Simulation summary

Calculations on a Zr–Zr defect pair (Zr_Al–Zr_Al) in AlN (charge +1, spin 1/2, about Cs symmetry, nucleus: N with 2 Al at 1.85 to 1.87 Å and 2 Zr at 2.06 to 2.07 Å, 2.06 Å from the atom with the most spin) with PBEsol on HSE06 geometries yield an isotropic ¹⁴N hyperfine coupling a of -1.43 MHz, an axial ¹⁴N hyperfine coupling b (A∥ = a + 2b) of 2.32 MHz, a quadrupole coupling eQVzz/h of ¹⁴N of 0.83 MHz and a net spin on the atom (in its Voronoi cell) of 0.072 electrons.
Calculations on a Li–H defect pair (Li_Ga–H_i) in GaN (charge 0, spin 1/2, about Cs symmetry, nucleus: N with 3 Ga at 1.94 to 1.98 Å and 1 Li at 2.12 Å, with the most spin) with DFT-HSE06 yield an isotropic ¹⁴N hyperfine coupling a of 24.9 MHz, an axial ¹⁴N hyperfine coupling b (A∥ = a + 2b) of 35.4 MHz, a quadrupole coupling eQVzz/h of ¹⁴N of 4.37 MHz, a field-gradient asymmetry η of 0.05, a net spin on the atom (in its Voronoi cell) of 0.756 electrons and a net s spin on the atom (in its PAW sphere) of 0.019 electrons.
Calculations on an Al–Si defect pair (Al_B–Si_B) in h-BN (at the measured lattice, charge 0, spin 1/2, about C1 symmetry, nucleus: N with 1 B at 1.41 Å, 1 Si at 1.68 Å and 1 Al at 1.75 Å, 1.68 Å from the atom with the most spin) with r2SCAN on HSE06 geometries (remark: in a test radical the isotropic part was over 25% off the all-electron value) yield an isotropic ¹⁴N hyperfine coupling a of 16.7 MHz and an axial ¹⁴N hyperfine coupling b (A∥ = a + 2b) of 5.33 MHz.